Compound  Case  Functional  Remark  Transition level above valence band of Si (0/-1) [eV]
Si dangling bond (backed by three O) near the interface of SiO2 on Si(001) under 1.5% biaxial tension  3.6 Å into the a-SiO2 from interface 2  r²SCAN  one site in one model; one charge is only metastable; a lower electronic state wasn't relaxed; the same calculation in HSE06 missed its lab check  1.26